Computed values

Sr2As2O2Te2Se (C2/m); MACE-MPA-0 (machine-learned potential) (remark: doubtful: the cell and its end members may not have kept one structure); energy of mixing ΔE_mix (reference states: Sr₂As₂O₂Te₃ and Sr₂As₂O₂Se₃, both in space group C2/m) -12.00 meV atom⁻¹
Sr₂As₂O₂TeSe₂ (C2/m); PBEsol+D3(BJ) (remark: doubtful: it includes the strain energy of another functional's geometry); energy of mixing ΔE_mix (reference states: Sr₂As₂O₂Te₃ and Sr₂As₂O₂Se₃, both in space group C2/m) 24.11 meV atom⁻¹